Calculated properties

When MoSe8TiW2 (space group #25) (+2.25% [010]/[100] shear strain) is calculated with rVV10, the density of electronic states g(E) within roughly 0.4 eV on either side of the Fermi level is 0.375 states/eV per atom, the strain-induced change in total energy is 0.373 meV atom⁻¹ and the shear stress σs is 0.241 GPa.
We ran r²SCAN+rVV10 on Ni3OSe5 (space group #146) and found that its density of electronic states g(E) within roughly 0.4 eV on either side of the Fermi level is 0.442 states/eV per atom, its VRH shear modulus G is 25.27 GPa, its Hill-averaged Young's modulus is 65.91 GPa, its ω_max(Γ) of the simulation cell is 410.0 1/cm and its polycrystalline Poisson's ratio ν (Hill average) is 0.304.
We ran r²SCAN on Al2As2GaInSb2 (space group #8) and found that its density of electronic states g(E) within roughly 0.4 eV on either side of the Fermi level is 0.425 states/eV per atom, its VRH shear modulus G is 25.71 GPa, its Hill-averaged Young's modulus is 68.30 GPa, its ω_max(Γ) of the simulation cell is 267.1 1/cm, its polycrystalline Poisson's ratio ν (Hill average) is 0.328 and its speed of sound (longitudinal, polycrystalline) is 4.125 km/s.
When CdIn2Pd9 (space group #164) is calculated with HSE06, the density of electronic states g(E) within roughly 0.4 eV on either side of the Fermi level is 0.575 states/eV per atom.
We ran WC on In6Sb3SeTe2 (space group #12) and found that its density of electronic states g(E) within roughly 0.4 eV on either side of the Fermi level is 0.388 states/eV per atom.
When Cu6TaVZn4 (space group #139) is calculated with SG4, the density of electronic states g(E) within roughly 0.4 eV on either side of the Fermi level is 0.478 states/eV per atom.
We ran WC on HfSiTa (space group #129) and found that its density of electronic states g(E) within roughly 0.4 eV on either side of the Fermi level is 0.434 states/eV per atom.
When C2SiTi2W (space group #194) is calculated with GGA-PBEsol, the density of electronic states g(E) within roughly 0.4 eV on either side of the Fermi level is 0.476 states/eV per atom, the VRH shear modulus G is 139.5 GPa, the Hill-averaged Young's modulus is 346.1 GPa, the elastic constant C11 is 384.0 GPa, the elastic constant C12 is 119.5 GPa and the elastic constant C13 is 161.9 GPa.